[DFT (PBEsol)] Fe4PtNi3 (P4/mmm), +6.75% shear strain between [001] and [110]: average nearest-neighbour interatomic distance = 2.446 Å, shortest center-to-vertex distance in the Ni coordination polyhedron = 2.418 Å, distance from Ni to its farthest first-shell neighbor = 2.655 Å